Q: What does PBEsol on HSE06 geometries give for a regular C-C bond with added 2 F (charge 0; 0.4 Å into the 4H-SiC from the interface at the Si face (0001) of 4H-SiC; nearest its centre are C at 1.2 Å, C at 1.2 Å and F at 1.3 Å) in a stack of SiO2 on the polar faces of 4H-SiC (model 4) (remark: atoms' shifts narrowly missed their lab check; one small model of the interface; a bond of the stack has broken; the named bond stays whole, and another breaks)?
A: The initial-state shift in the 2p binding energy of one silicon atom caused by the defect centered 4.4 Å away is 0.06 eV and the initial-state shift in the 1s binding energy of one oxygen atom caused by the defect centered 4.4 Å away is 0.02 eV.

Task: estimate the PBEsol on HSE06 geometries result for a Si vacancy (charge +2; 2.1 Å into the Si from the interface; nearest its centre are Si at 0.8 Å, O at 1.1 Å and O at 2.3 Å) in a stack of 1.5% biaxially tensile-strained SiO2/Si(001) stack (remark: atoms' shifts narrowly missed their lab check; one small model of the interface; atoms move off their sites).
Answer: initial-state shift in the 2p binding energy of one silicon atom caused by the defect centered 4.1 Å away 0.46 eV, initial-state shift in the 1s binding energy of one oxygen atom caused by the defect centered 4.1 Å away 0.53 eV, initial-state Si 2p core-level shift (CLS) in binding energy due to the defect for a single atom at 4.2 Å from its centre (lower in value of 2 inequivalent sites there) 0.49 eV and defect-induced initial-state Si 2p binding-energy shift for one atom 4.2 Å from the defect center (higher-valued of 2 site types at that distance) 0.55 eV